At the HSE06 level, a Pd_Hf center in monoclinic HfO2 (#14) (charge -1, spin 1/2, about C1 symmetry, nucleus: O with 3 Hf at 2.14 to 2.25 Å and 1 Pd at 2.16 Å, 2.16 Å from the atom with the most spin) shows a net p spin on the atom (in its PAW sphere) of 0.013 electrons.
According to HSE06, C on O's site next to Hf on Zr's site in monoclinic ZrO2 (P21/c) (charge +1, spin 1/2, on the O site with 3 Zr at a mean 2.09 Å, about C1 symmetry, nucleus: O with 3 Zr at 2.13 to 2.29 Å and 1 Hf at 2.14 Å, 2.68 Å from the atom with the most spin) has a net p spin on the atom (in its PAW sphere) of 0.008 electrons.
According to HSE06, a nearest-neighbor H_i–H_i pair in θ-Al2O3 (charge +1, spin 1/2, about C1 symmetry, nucleus: O with 3 Al at 1.77 to 1.87 Å, 2.19 Å from the atom with the most spin) (remark: this charge is never the stable one) has a net p spin on the atom (in its PAW sphere) of 0.036 electrons.